Simulation summary

Q: What does DFT-HSE06 give for H_i in a-In-Sc-O (In:Sc = 5:1) (remark: a learned potential made the glass; not checked against measurements; leaves out levels buried in the valence band; some of its traps are shallow in r2SCAN, and may ionise in a larger cell)?
A: The σ(ε_KS) of the filled defect level over sites, charge -1, OH group with two trapped electrons nearby is 0.28 eV.

Q: What does HISS give for missing oxygen atom in amorphous In-Y oxide with an In-to-Y atomic ratio of 5:1 (remark: a learned potential made the glass; leaves out levels buried in the valence band; some of its traps are shallow in r2SCAN, and may ionise in a larger cell)?
A: The standard deviation over sites of the occupied Kohn-Sham defect level, charge 0 is 0.35 eV.

Q: What does DD-PBE0 give for interstitial H in amorphous In-Mg-Zn oxide (In:Mg:Zn = 3:1:2) (remark: a learned potential made the glass; not checked against measurements; leaves out levels buried in the valence band; some of its traps are shallow in r2SCAN, and may ionise in a larger cell)?
A: The σ(ε_KS) of the filled defect level over sites, charge -1, OH group with two trapped electrons nearby is 0.37 eV.

Q: What does DFT-HSE06 give for missing oxygen atom in amorphous Sn-Zn oxide with an Sn-to-Zn atomic ratio of 1:1 (remark: a learned potential made the glass; probably too shallow; leaves out levels buried in the valence band; some of its traps are shallow in r2SCAN, and may ionise in a larger cell)?
A: The standard deviation over sites of the occupied Kohn-Sham defect level, charge 0 is 0.46 eV.

Task: estimate the HSE06 (relaxed in HSE06) result for interstitial H in amorphous In-Al-Zn oxide (In:Al:Zn = 3:1:2) (remark: a learned potential made the glass; not checked against measurements; leaves out levels buried in the valence band; some of its traps are shallow in r2SCAN, and may ionise in a larger cell).
Answer: σ(ε_KS) of the filled defect level over sites, charge -1, OH group with two trapped electrons nearby 0.34 eV

Q: What does DFT-HSE06 give for H_O (one H on an O site) in amorphous In-W-Zn oxide with In:W:Zn = 3:1:2 (remark: a learned potential made the glass; not checked against measurements; leaves out levels buried in the valence band)?
A: The standard deviation over sites of the occupied Kohn-Sham defect level, charge -1 is 0.34 eV.

Task: estimate the DFT-r2SCAN result for one H sitting in an O vacancy of amorphous In-Hf oxide having In:Hf = 5:1 (remark: a learned potential made the glass; not checked against measurements; leaves out levels buried in the valence band; some of its traps are shallow in r2SCAN, and may ionise in a larger cell).
Answer: standard deviation over sites of the occupied Kohn-Sham defect level, charge -1 0.34 eV